Calculations on Pm-3m AuZn(110) on I4/mmm Ba2ZnN2(001) with r2SCAN+rVV10 with HSE06 band edges (remark: this method failed a lab check: a barrier's change between two metals on one substrate) yield an electron barrier height of 0.964 eV and a hole barrier height of 0.220 eV.
Calculations on R-3m PtCoO2(0001) on Pca21 ZrO2(210) with r2SCAN+rVV10 with HSE06 band edges (remark: this method failed a lab check: a barrier's change between two metals on one substrate) yield an electron barrier height of 1.66 eV and a hole barrier height of 3.84 eV.